Simulation summary

According to r²SCAN+rVV10, NdSe(100) (Fm-3m) deposited on TaBO4(110) (I4_1/amd) (remark: this method failed a lab check: work of separation) has an interfacial work of separation of 1.32 J/m².
At the r²SCAN with HSE06 band edges level, crystalline Pd3Hf on a ZrO2 substrate, with 2 O/nm² at the interface (remark: a learned potential made the glass; doubtful) shows a Schottky barrier height for holes of 3.704 eV.
At the HSE06 + spin-orbit coupling level, the In0.3125Al0.6875P0.9375Sb0.0625/Al0.3125Ga0.6875As interface on GaAs(001) shows a conduction band lineup (Al0.3125Ga0.6875As measured from In0.3125Al0.6875P0.9375Sb0.0625) of 0.246 eV, a valence band lineup (In0.3125Al0.6875P0.9375Sb0.0625 measured from Al0.3125Ga0.6875As) of -0.431 eV, a calculated energy gap of In0.3125Al0.6875P0.9375Sb0.0625 of 1.902 eV and a calculated energy gap of Al0.3125Ga0.6875As of 1.718 eV.
At the r²SCAN+rVV10 level, BaNbO3(100) (Pm-3m) deposited on Si3Ge(210) (P-4m2) [diamond structure (310)] (remark: this method failed a lab check: work of separation) shows an interfacial work of separation of 1.47 J/m².
According to r²SCAN+rVV10 with HSE06 band edges, the Sr2Ge(100) (Pnma)/ZnWO4(010) (P2/c) heterojunction has a valence band lineup (Sr2Ge measured from ZnWO4) of 3.95 eV and a conduction band lineup (Sr2Ge measured from ZnWO4) of 0.39 eV.
According to r²SCAN+rVV10 with HSE06 band edges, the BeO(0001)A (P6_3mc)/LaGaO3(110) (Pnma) heterojunction has a valence band lineup (BeO measured from LaGaO3) of -3.48 eV and a conduction band lineup (BeO measured from LaGaO3) of 0.61 eV.
At the r²SCAN+rVV10 with HSE06 band edges level, monolayer SnSe on Ag(111) (remark: this method failed a lab check: a barrier's change between two contacts, against spectra) shows a Schottky barrier height for electrons of 0.671 eV and a Schottky barrier height for holes of 0.874 eV.
According to r²SCAN+rVV10 with HSE06 band edges, a film of TiN(100) (Fm-3m) on YN(100) (Fm-3m) (remark: this method failed a lab check: a barrier's change between two metals on one substrate) has a Schottky barrier height for electrons of -0.21 eV and a Schottky barrier height for holes of 1.28 eV.